First-principles data

| Compound | Symmetry | Functional | Remark | Alloy formation enthalpy from the Imm2 parent compounds InSbSeTe2 and AsSbSeTe2 [meV per atom] |
|---|---|---|---|---|
| InAsSb2Se2Te4 | Imm2, no. 44 | LAK | doubtful: it includes the strain energy of another functional's geometry | 40.05 |